## amorphous-phase InGaZnO<sub>4</sub>, O atom (bonded to 1 In, 2 Ga and 2 Zn at 1.95 to 2.52 Å), defect-free, quenched sample 6
r²SCAN with semicore states results
remark: such values missed their lab check; a learned potential made the glass
electric quadrupole coupling constant C_Q of the O-17 nucleus: 1.48 MHz